formula  space group  system  functional  remark  result
wurtzite AlN  P63mc  Ge on Al's site next to a vacancy of N, charge -1, spin 1/2, about Cs symmetry, nucleus: N with 3 Al at 1.87 to 1.90 Å and 1 Ge at 2.01 Å, 4.37 Å from the atom with the most spin, mean of 2 alike  DD-PBE0 on HSE06 geometries  this charge is never the stable one  isotropic ¹⁴N hyperfine coupling a 10.8 MHz; axial ¹⁴N hyperfine coupling b (A∥ = a + 2b) 1.14 MHz; quadrupole coupling eQVzz/h of ¹⁴N 1.30 MHz; net spin on the atom (in its Voronoi cell) 0.025 electrons
a shorted capacitor of wurtzite Al0.67Sc0.33N (0001) between Ru(0001) electrodes  -  8 cation planes thick, ordered alloy with zigzag chains of the rarer cation, hcp Ru strained to fit the film, abrupt single-domain model, with 1/3 N added for each outermost cation at its top interface, polarized away from the top interface  PBEsol on r2SCAN+rVV10 geometries  the same calculation in HSE06 missed its lab check  electron barrier (interface that the polarization points away from) 1.64 eV; electron barrier (interface that the polarization points toward) 1.40 eV; hole barrier (interface that the polarization points away from) 1.11 eV; hole barrier (interface that the polarization points toward) 1.35 eV
gas-phase oxidative addition Rh(EtCp)(CO) + SiH2Cl2 → Rh(SiH2Cl)(EtCp)Cl(CO)  -  -  r2SCAN-D4//ωB97X-D3(BJ)  the same calculation in ωB97M-V missed its lab check on transition metals' reaction enthalpies  reaction enthalpy at 298 K -163.1 kJ/mol
amorphous In-Zn oxide (In:Zn = 2:1)  -  O atom (bonded to 4 In; 2.90 Å from the defect) at an O vacancy holding two H (charge 0; as two H on metals; the missing O was bonded to 4 In; nearest metals In at 1.9 Å, In at 2.1 Å, In at 2.4 Å, In at 2.6 Å and In at 3.4 Å)  LAK on r2SCAN geometries  such values missed their lab check; a learned potential made the glass  quadrupole coupling C_Q of ¹⁷O -2.66 MHz